DFT results

clean (110) surface of molybdenum, surface Mo atom (bonded to 10 Mo, and to C and Si of the adsorbate; 0.2 Å above the adsorbate-free surface's top heavy atom) beside reacted SiMe2(NMe2)2 (split into C5H15N2Si (on Mo) and CH3 (on Mo)), adsorbate coverage of 0.89 per nm²
functional: RPBE ΔSCF on r2SCAN+rVV10 geometries
remark: its lab check passed, but had no case like this; other products may be lower
BE(Mo 3d5/2) relative to the Fermi edge with single-line experimental calibration: 227.76 eV
ΔBE(Mo 3d5/2) vs. the substrate peak: -0.13 eV